According to HSE06//r²SCAN+rVV10, a rearranged form of fluorinated α-Al2O3(1-102), with terminal F and bridging F (cell area 1.22 nm²) has a VBM of the upper half of the slab vs. vacuum of -9.41 eV and a lowest empty level of the top half of the slab, measured from vacuum of -1.86 eV.

At the optB88-vdW//rev-vdW-DF2 level, the reaction SiHCl3* → SiHCl2* + Cl* on Co/Si-terminated CoSi(100) precovered with 20.5 Co per nm² (1.17 nm² cell) (remark: the same calculation in rev-vdW-DF2 missed its lab check on clean surfaces' barriers; further bonds break past the saddle) shows an E_a,app (from the gas-phase reactant) of -0.48 eV.

At the HSE06 level, Ru on Zr's site in monoclinic ZrO2 (P21/c) (charge +1, spin 3/2, about C1 symmetry, nucleus: Zr with 7 O at 2.04 to 2.25 Å, 3.2 Å from the atom with the most spin) (remark: hardly checked against measurements for such a metal; the isotropic part is numerically unsure by about 3 MHz; the isotropic part lacks core polarization) shows a ⁹¹Zr principal hyperfine coupling constant of smallest magnitude of -5.85 MHz, a ⁹¹Zr principal hyperfine coupling constant of intermediate magnitude of -6.35 MHz and a largest-magnitude principal value of the ⁹¹Zr hyperfine tensor of -9.03 MHz.

According to DD-PBE0 on HSE06 geometries, Ru_Si in 4H-silicon carbide (4H polytype, charge -1, spin 1/2, on the hexagonal site of Si, about Cs symmetry, nucleus: Si with 4 C at 1.86 to 1.90 Å, 3.09 Å from the atom with the most spin) (remark: the isotropic part lacks core polarization) has a ²⁹Si isotropic hf coupling (A_xx + A_yy + A_zz)/3 of -21.2 MHz and an axial spin-dipolar term b of the ²⁹Si A-tensor (A∥ = a_iso + 2b) of -1.32 MHz.

According to rev-vdW-DF2, Cl(ads) on the Rh (110) facet (most favorable site, 1.6 Cl atoms nm⁻²) has a maximum host-atom displacement of 0.07 Å and a host deformation energy of 0.05 eV.

At the HSE06//r²SCAN+rVV10 level, the reaction H(surface) + HF(g) → F(surface) + H2(g) on diamond(111), with one H on each top C atom, after replacing 13.7 H per nm² by F (0.88 nm² cell) (remark: r2SCAN+rVV10 missed its lab check on metals) shows a coverage-averaged reaction energy, 0 → this coverage of 1.21 eV and a mean reaction energy between 9.1 nm⁻² and this coverage of 1.55 eV.

According to HSE06-D3(BJ)//r²SCAN+rVV10, the reaction Y-O-H* + Zr(NMe2)4 → Y-O-Zr(NMe2)3* + HNMe2 (next cycle's ligand exchange; following O-H* + YCp3 → O-Y(C5H5)2* + CpH and then O-Y(C5H5)2* + H2O → O-Y(C5H5)(OH)* + CpH and then O-Y(C5H5)(OH)* + H2O → O-Y(OH)2* + CpH; the grafted Y is bonded to three O and one OH of the surface) on α-cristobalite SiO2(101) at a hydroxyl coverage of 4.9 nm⁻² (one OH per silanol Si) (simulation cell of area 1.63 nm²) (remark: a surface group had already gained or lost an atom, unlike in the equation; the starting fragment isn't quite the equation's) has a computed pre-reaction bandgap of the thin slab with surface states included of 6.60 eV, a top of the slab's occupied states referenced to vacuum before the step of -7.75 eV, an E_LUMO of the slab vs. vacuum (before the step) of -1.15 eV, a computed thin-slab band gap with surface states for the activated complex of 4.60 eV, a computed thin-slab band gap with surface states for the product surface after any gaseous product has desorbed of 4.69 eV and an energy of the slab's highest occupied state with respect to vacuum after reaction and desorption of any gaseous byproduct of -5.57 eV.

According to HSE06, an O vacancy with 2 N in place of 2 O beside it near the interface of amorphous SiO2 on β-Ga2O3(-201) (distance into β-Ga2O3 from interface 1: 1.0 Å) (remark: one site in one model; one charge is only metastable; the defect moves or rebonds away from this site; includes a wider rearrangement of the stack; this method missed its lab check) has an E(0/-1) − E_V(β-Ga2O3) of 5.70 eV and an E(0/-2) − E_V(β-Ga2O3) of 4.88 eV.

At the HISS level, interstitial copper near the interface between amorphous Al2O3 and the underlying amorphous InGaZnO4 (host a-InGaZnO4, depth from interface 1: 1.2 Å, bonded neighbors: 4 O at q = +3, 3 O at q = +1) (remark: one site in one model) shows a Fermi level above the amorphous InGaZnO4 VBM at which charge states +2 and +1 have equal formation energy of 2.44 eV.

At the r²SCAN level, Te on O's site in bixbyite In2O3 (Ia-3) (net spin 1 μB at charge +5 and 0 μB at charge +4) (remark: one charge is never the lowest (negative U); it has rearranged away from the named sites; an unsure charge correction; one charge would lose its carrier to a band; from an extrapolated curve; such barriers missed their lab check, and real ones can be far lower) shows a ΔE_b for electron capture, q = +5 (classical, from potential energy curves along the configuration coordinate) of 0.24 eV.

At the HISS + transition-state theory with r²SCAN prefactors level, substitutional hydrogen on an oxygen site, H_O, in amorphous indium tin zinc oxide (In:Sn:Zn = 3:1:2) (per-site values, averaged) (remark: a learned potential made the glass; not checked against measurements; in r2SCAN it would probably ionise first at some sites) shows a log10 of the rate in Hz at 100 °C for the lowest-barrier hop that takes H off a metal and into a hydroxyl, charge +1 of -4.6 and a log10 of the rate in Hz at 250 °C for the lowest-barrier hop that takes H off a metal and into a hydroxyl, charge +1 of 0.5.

At the PBEsol level, the band of the Si-Cl stretch of Cl bonded to Si (mixed with the symmetric Mo-Si stretch of Si bonded to Cl and three Mo; one mode per cell) at the reacting site before the step SiH2Cl* → SiH2* + Cl* (earlier: SiH2Cl2 dissociates at its bond to Cl) on clean Mo(110) (simulation cell of 1.1 nm²) shows a mean bond distance of the stretching bonds of 2.062 Å.